DFT results

| compound | space group | functional | remark | alloy formation enthalpy from the P4mm parent compounds BaSr<sub>2</sub>Mg and BaSr<sub>2</sub>In [meV/atom] |
|---|---|---|---|---|
| Ba4Sr8MgIn3 | I4mm | hybrid DFT (HSE06) | doubtful: it includes the strain energy of another functional's geometry | -5.074 |